Task: estimate the HISS result for the (112̄0) facet of rhombohedral ordered Ba₀.₅Sr₀.₅Te (space group R3m) (11.7-Å-thick slab).
Answer: calculated energy gap 2.79 eV

Task: estimate the r2SCAN result for tetragonal ScZrN₂ (space group P4/mmm).
Answer: cell volume per atom 11.7 A^3/atom

Q: What does HSE06+D3(BJ) give for a 2D sheet of orthorhombic ordered SnSe₁.₅Te₀.₅ (space group Pmn2₁) (1 ML) (remark: doubtful)?
A: The ionization potential (IP) is 5.62 eV.

Task: estimate the N12 result for the (110) facet of tetragonal AuCu₂ (space group I4/mmm) (10.8-Å-thick slab).
Answer: WF 4.57 eV

Q: What does HSE06 give for the (100) facet of orthorhombic SrS₃ (space group Aea2) (6.7-Å-thick slab)?
A: The calculated energy gap is 2.25 eV.

Q: What does r2SCAN give for the (010) facet of orthorhombic W₂NiB₂ (space group Immm) (4.5-Å-thick slab) (remark: doubtful)?
A: The density of states within about 0.2 eV of the Fermi energy is 0.163 states/eV per atom.

Task: estimate the HSE06 result for monoclinic CuGe₂As₃ (space group Cc).
Answer: ΔHf -0.08 eV per atom

Task: estimate the HSEsol result for the (001) facet of orthorhombic SrPtH₄ (space group Immm) (10.5-Å-thick slab).
Answer: calculated Eg^dir 2.785 eV

Q: What does r2SCAN give for the (110) facet of orthorhombic HgGeSe (space group Pmn2₁) (6.6-Å-thick slab) (remark: doubtful: it includes the strain energy of another functional's geometry)?
A: The surface energy per unit area is 0.20 J/m².

Task: estimate the SevenNet-0 (machine-learned potential) result for a Cl dopant on a F site (ClF) (5-fold site) in tetragonal Rb₂CuF₅ (space group P4/mmm) (1/20 substitution).
Answer: substitution energy E_sub 1.55 eV

Task: estimate the PET-MAD-S 1.6 (machine-learned potential) result for Ba4Ca5Se3Te6 (space group C2).
Answer: VRH shear modulus G 21.88 GPa, Young's modulus (Voigt–Reuss–Hill average) 55.18 GPa, maximum phonon frequency at Γ (simulation cell) 211.1 1/cm, enthalpy of mixing ΔH_mix from the P3̄m1 end members Ca₃SeTe₂ and Ba₃SeTe₂ 46.21 meV per atom, isotropic Poisson ratio (VRH) 0.261 and vL (polycrystal) 3.831 km s⁻¹

Task: estimate the MS2 result for the neutral F interstitial (Fᵢ) in monoclinic In₃Ga₂As₄Sb (space group Cm) (30 atoms per supercell).
Answer: calculated HOMO-LUMO gap 0.000 eV

Task: estimate the EAM (force field) result for tetragonal ZrTiCoPd (space group P4mm) (remark: doubtful: it relaxed to a cell whose proportions differ from the given one's by over 8%).
Answer: VRH shear modulus G 35.98 GPa, Young's modulus (Voigt–Reuss–Hill average) 99.68 GPa, elastic constant C11 164.8 GPa, elastic constant C12 126.8 GPa, elastic constant C13 140.2 GPa and elastic constant C33 158.4 GPa

Task: estimate the PET-MAD-S 1.6 (machine-learned potential) result for Zr2MoSi2 (space group P4/mbm).
Answer: VRH shear modulus G 115.1 GPa, Young's modulus (Voigt–Reuss–Hill average) 277.5 GPa, elastic constant C11 334.1 GPa, elastic constant C12 94.44 GPa, elastic constant C13 76.06 GPa and elastic constant C33 266.1 GPa

Task: estimate the optB88-vdW result for monoclinic Sr₂Mg₂Ag₃AuZn₂ (space group C2) (remark: doubtful: it includes the strain energy of another functional's geometry).
Answer: enthalpy of mixing ΔH_mix from the Imm2 end members SrMgAg₂Zn and SrMgAu₂Zn -11.4 meV per atom

Task: estimate the SevenNet-0 (machine-learned potential) result for monoclinic La₆Ga₂BC (space group Cm).
Answer: ΔHf -0.23 eV per atom